Simulation summary

amorphous SiO₂ surface carrying 4.1 × 10¹⁴ OH/cm², band of the C-C stretch of CH bonded to two C (mixed with the bend of CH bonded to two C; the 3rd highest in wavenumber of 4 such; one mode per cell) at the reacting site after the step O-H* + SiPh(OMe)3 → O-SiPh(OMe)2* + MeOH, A_cell = 1.5 nm²
functional: rev-vdW-DF2
remark: one small patch, and a learned potential made the glass; the product may have lower forms
bond length averaged over the stretching bonds: 1.406 angstrom